Simulation summary

Task: estimate the DFT-r2SCAN result for Sc3S2 (R-3m).
Answer: density of states within about 0.2 eV of the Fermi energy 0.848 states/eV per atom

Q: What does HSE12 give for Mn2Fe5In (I4/mmm) (on the lattice of Mn2Fe5Al) (remark: doubtful: the cell isn't fully relaxed)?
A: The density of states within about 0.2 eV of the Fermi energy is 0.293 states/eV per atom, the DOS spin polarization near EF is -21.18 % and the largest atomic spin magnetic moment is 3.858 μ_B.

Q: What does vdW-DF3-opt2 give for Ca2Pt2Zn (Immm)?
A: The density of states within about 0.2 eV of the Fermi energy is 0.401 states/eV per atom.

Task: estimate the r²SCAN+SOC result for CdO (P6_3/mmc).
Answer: density of states within about 0.2 eV of the Fermi energy 0.154 states/eV per atom and mean carrier speed at the Fermi energy 1.888 10⁵ m/s

Q: What does DFT-PBEsol give for VFe2Pt2 (C2/m) (remark: doubtful)?
A: The density of states within about 0.2 eV of the Fermi energy is 1.020 states/eV per atom, the DOS spin polarization near EF is -28.61 % and the largest atomic spin magnetic moment is 2.525 μ_B.

Q: What does TM give for RuZrNbN2 (R3m) (-3% axial strain in the [0001] direction)?
A: The density of states within about 0.2 eV of the Fermi energy is 0.619 states/eV per atom.

Task: estimate the optB86b-vdW result for MgSc3O (Pm-3m).
Answer: density of states within about 0.2 eV of the Fermi energy 0.557 states/eV per atom

Task: estimate the M06-SX result for rock-salt YSe (Fm-3m).
Answer: density of states within about 0.2 eV of the Fermi energy 0.401 states/eV per atom and mean carrier speed at the Fermi energy 10.61 10⁵ m/s

Task: estimate the DFT-r2SCAN result for YPo (Fm-3m).
Answer: density of states within about 0.2 eV of the Fermi energy 0.648 states/eV per atom and mean carrier speed at the Fermi energy 7.215 10⁵ m/s

Task: estimate the rMS-RPBEl result for ZrIr7 (Fm-3m).
Answer: density of states within about 0.2 eV of the Fermi energy 0.733 states/eV per atom

Task: estimate the DFT-r2SCAN result for PtNi2Ge4 (R-3m) (-1.2% (0001) biaxial strain).
Answer: density of states within about 0.2 eV of the Fermi energy 0.319 states/eV per atom, elastic strain energy 3.925 meV per atom and average in-plane stress (tensile positive) -3.529 GPa

Task: estimate the DFT-PBEsol result for IrGe (Pnma).
Answer: density of states within about 0.2 eV of the Fermi energy 0.578 states/eV per atom

Task: estimate the r²SCAN+D3(BJ)-ATM+SOC result for NbGe2 (I4/mmm) (-0.75% (001) biaxial strain).
Answer: density of states within about 0.2 eV of the Fermi energy 0.283 states/eV per atom, mean carrier speed at the Fermi energy 7.428 10⁵ m/s, elastic strain energy 2.058 meV per atom and average in-plane stress (tensile positive) -2.697 GPa

Task: estimate the DFT-r2SCAN result for Pt4CoAl5 (P4/mmm).
Answer: density of states within about 0.2 eV of the Fermi energy 0.369 states/eV per atom, DOS spin polarization near EF -1.83 % and largest atomic spin magnetic moment 0.948 μ_B

Q: What does TM give for Rh4NiCu (P3m1)?
A: The density of states within about 0.2 eV of the Fermi energy is 1.406 states/eV per atom, the DOS spin polarization near EF is -7.89 % and the largest atomic spin magnetic moment is 0.840 μ_B.

Task: estimate the r²SCAN+rVV10 result for PrMo2Si2C (P4/mmm) (-0.75% biaxial strain in the (001) plane).
Answer: density of states within about 0.2 eV of the Fermi energy 0.457 states/eV per atom, elastic strain energy 2.671 meV per atom and average in-plane stress (tensile positive) -3.485 GPa

Task: estimate the DFT-r2SCAN result for VReFe4 (F-43m).
Answer: density of states within about 0.2 eV of the Fermi energy 0.946 states/eV per atom, DOS spin polarization near EF -1.11 %, isotropic shear modulus μ (Hill approximation) 103.6 GPa, Young's modulus (Voigt–Reuss–Hill average) 260.4 GPa, second-order elastic constant C11 307.6 GPa and second-order elastic constant C12 114.1 GPa

Task: estimate the DFT-r2SCAN result for CoCrRhSe4 (Cm) (lattice parameters set to CoTiRhSe4 values).
Answer: density of states within about 0.2 eV of the Fermi energy 0.372 states/eV per atom, DOS spin polarization near EF 54.81 % and largest atomic spin magnetic moment 3.152 μ_B

Q: What does SOGGA11 give for TaNb2Si3Ge3 (C2)?
A: The density of states within about 0.2 eV of the Fermi energy is 0.398 states/eV per atom.

Task: estimate the r²SCAN+D3(BJ) result for InB3P2Sb2 (Cmm2).
Answer: density of states within about 0.2 eV of the Fermi energy 0.426 states/eV per atom

Task: estimate the DFT-PBEsol result for TaAg8 (I4/mmm) (+1.6% biaxial strain in the (001) plane).
Answer: density of states within about 0.2 eV of the Fermi energy 0.654 states/eV per atom, elastic strain energy 1.012 meV per atom and average in-plane stress (tensile positive) 0.478 GPa

Q: What does WC give for TaWGe2Si2 (C2/m) (external pressure of 2.5 GPa)?
A: The density of states within about 0.2 eV of the Fermi energy is 0.235 states/eV per atom.

Q: What does DFT-r2SCAN give for ordered Hf3Ge0.5Si0.5 (Pm-3)?
A: The density of states within about 0.2 eV of the Fermi energy is 1.078 states/eV per atom, the isotropic shear modulus μ (Hill approximation) is 54.87 GPa, the Young's modulus (Voigt–Reuss–Hill average) is 143.1 GPa, the second-order elastic constant C11 is 240.5 GPa, the second-order elastic constant C12 is 62.23 GPa and the second-order elastic constant C44 is 39.22 GPa.

Q: What does vdW-DF2 give for Y3NiZn2Al3 (P-62m) (+1% axial strain in the [0001] direction)?
A: The density of states within about 0.2 eV of the Fermi energy is 0.731 states/eV per atom, the elastic strain energy is 0.269 meV per atom and the applied uniaxial stress (σ > 0 for tension) is 0.374 GPa.